Calculations on the calcium bismuth aluminum oxide Ca2BiAlO6 (P21/c) with r2SCAN yield a pressure derivative of the band gap of 47.3 meV/GPa, a computed derivative of the band gap with respect to ln V of -7.59 eV, a computed a_V (lowest direct gap) of -8.21 eV and an inverse volume compressibility of 160 GPa.
With r2SCAN+rVV10, we obtain for the cesium copper niobium telluride CsCu2NbTe4 (Pna21) a pressure derivative of the band gap of -55.1 meV/GPa, a computed derivative of the band gap with respect to ln V of 1.08 eV, a computed a_V (lowest direct gap) of 0.94 eV and an inverse volume compressibility of 19.6 GPa.
With r2SCAN+rVV10, we obtain for C4H2CsN3O4 (P21/c) a pressure derivative of the band gap of -36.2 meV/GPa, a computed derivative of the band gap with respect to ln V of 0.70 eV, a computed a_V (lowest direct gap) of 0.46 eV and an inverse volume compressibility of 19.3 GPa.
Calculations on C2H10Li2N2O8S2 (C2/c) with r2SCAN+rVV10 yield a pressure derivative of the band gap of 155 meV/GPa, a computed derivative of the band gap with respect to ln V of -5.45 eV, a computed a_V (lowest direct gap) of -5.51 eV and an inverse volume compressibility of 35.2 GPa.
With r2SCAN+U, we obtain for the sodium manganese chloride Na2MnCl4 (Pbam) a pressure derivative of the band gap of -60.6 meV/GPa, a computed derivative of the band gap with respect to ln V of 1.79 eV, a logarithmic derivative of the magnetic moment with respect to volume of 0.01 and an inverse volume compressibility of 29.6 GPa.
With r2SCAN+U, we obtain for Mg2Mn(PO4)2 (P21/c) a pressure derivative of the band gap of 12.8 meV/GPa, a computed derivative of the band gap with respect to ln V of -0.92 eV, a computed a_V (lowest direct gap) of -0.98 eV, a logarithmic derivative of the magnetic moment with respect to volume of 0.01 and an inverse volume compressibility of 71.7 GPa.
With r2SCAN+U, we obtain for the magnesium manganese fluoride MgMn2F6 (P42/mnm) a pressure derivative of the band gap of -12.4 meV/GPa, a computed derivative of the band gap with respect to ln V of 1.21 eV, a computed a_V (lowest direct gap) of -0.59 eV, a logarithmic derivative of the magnetic moment with respect to volume of 0.04 and an inverse volume compressibility of 97.5 GPa.
With r2SCAN, we obtain for K2NaAg3(CN)6 (P-31m) a pressure derivative of the band gap of -228 meV/GPa, a computed derivative of the band gap with respect to ln V of 3.26 eV, a computed a_V (lowest direct gap) of 3.26 eV and an inverse volume compressibility of 14.3 GPa.
Calculations on SiAs4Se8 (F-43m) with r2SCAN+rVV10 yield a pressure derivative of the band gap of 4.0 meV/GPa, a computed derivative of the band gap with respect to ln V of -0.16 eV, a computed a_V (lowest direct gap) of -0.57 eV and an inverse volume compressibility of 41.0 GPa.
Calculations on Sr6GeO8 (Fm-3m) with r2SCAN yield a pressure derivative of the band gap of 28.3 meV/GPa, a computed derivative of the band gap with respect to ln V of -2.75 eV, a computed a_V (lowest direct gap) of -2.52 eV and an inverse volume compressibility of 97.4 GPa.
With r2SCAN, we obtain for the thallium copper zirconium sulfide TlCuZrS3 (Cmcm) a pressure derivative of the band gap of 3.1 meV/GPa, a computed derivative of the band gap with respect to ln V of -0.14 eV, a computed a_V (lowest direct gap) of -0.10 eV and an inverse volume compressibility of 43.2 GPa.
With r2SCAN+rVV10, we obtain for the tungsten molybdenum selenide WMoSe4 (Cmm2) a pressure derivative of the band gap of -93.7 meV/GPa, a computed derivative of the band gap with respect to ln V of 3.31 eV, a computed a_V (lowest direct gap) of 0.24 eV and an inverse volume compressibility of 35.3 GPa.
Calculations on Nb2TeS3 (Pm) with r2SCAN+rVV10 yield a pressure derivative of the band gap of -17.3 meV/GPa, a computed derivative of the band gap with respect to ln V of 0.56 eV, a computed a_V (lowest direct gap) of 0.31 eV, a logarithmic derivative of the magnetic moment with respect to volume of 0.69 and an inverse volume compressibility of 32.1 GPa.
Calculations on AgGaP2O7 (P21/c) with r2SCAN yield a pressure derivative of the band gap of 0.1 meV/GPa, a computed derivative of the band gap with respect to ln V of -0.01 eV, a computed a_V (lowest direct gap) of -0.01 eV and an inverse volume compressibility of 69.5 GPa.
With r2SCAN, we obtain for magnesium thiogallate (I-42m) a pressure derivative of the band gap of 75.5 meV/GPa, a computed derivative of the band gap with respect to ln V of -3.50 eV, a computed a_V (lowest direct gap) of -3.16 eV and an inverse volume compressibility of 46.3 GPa.
Calculations on the bismuth gallium telluride BiGaTe3 (P21/m) with r2SCAN+rVV10 yield a pressure derivative of the band gap of -6.2 meV/GPa, a computed derivative of the band gap with respect to ln V of 0.12 eV, a computed a_V (lowest direct gap) of 0.13 eV and an inverse volume compressibility of 19.7 GPa.